Computed values

According to GGA-PBEsol, orthorhombic Zr2AgZn (Pmm2, orthorhombic) has a formation energy from the elements of -0.15 eV per atom.
According to MACE-MPA-0 (machine-learned potential), orthorhombic Rb2CuBi (Cmcm, orthorhombic) has an isotropic shear modulus μ (Hill approximation) of 5.87 GPa, a Young's modulus (Voigt–Reuss–Hill average) of 15.47 GPa, a Poisson's ratio (Voigt–Reuss–Hill average) of 0.318, a longitudinal sound velocity v_l (polycrystalline) of 2.157 km/s, a polycrystalline shear wave velocity of 1.115 km/s and a θ_D^el of 109.6 K.
At the PET-OMAD-S (machine-learned potential) level, rhombohedral Ir4Bi4Se3S (R3, rhombohedral) shows a minimum optical phonon frequency ω_min at the Γ point (imaginary modes negative) of 73.93 cm-1.
At the EAM (force field) level, cubic AgPdAl2 (Fm-3m, cubic) shows an atomic volume of 17.0 Å³ per atom.
At the HSE03+SOC level, monoclinic Ti2GeSi3 (C2, monoclinic) shows a density of states within about 0.2 eV of the Fermi energy of 0.309 states/eV per atom.
At the OFR2 level, YAuSi (P-6m2) shows a computed band gap of 0.00 eV.
According to SevenNet-0 (machine-learned potential), Mg2ZrTaN4 (P2/m) (remark: without LO-TO splitting) has a highest phonon wavenumber at q = 0 (without LO–TO splitting) of 533 cm-1.
At the MACE-MPA-0 (machine-learned potential) level, hexagonal Ba2Zn2SiPb (P-6m2, hexagonal) shows a stiffness matrix element C44 of 19.82 GPa, a Poisson's ratio (Voigt–Reuss–Hill average) of 0.285, a longitudinal sound velocity v_l (polycrystalline) of 3.231 km/s, a polycrystalline shear wave velocity of 1.772 km/s and a θ_D^el of 187.8 K.